Formula, Space group, Functional, Result
BiRaO3, "I4/m, #87", r2SCAN, volume 17.1 Å³/atom
TaNb2O8, C2/m, r2SCAN, crystallographic density Dx 5.58 g/cm3; decomposition energy (negative if stable) 46 meV per atom; E_coh per atom 6.74 eV atom⁻¹
C30H10O2N10S12(102) surface, "P-1, #2", r2SCAN+rVV10, γ_surf 0.19 J/m²
orthorhombic FeB4(101) surface, -, r2SCAN, electron work function 4.82 eV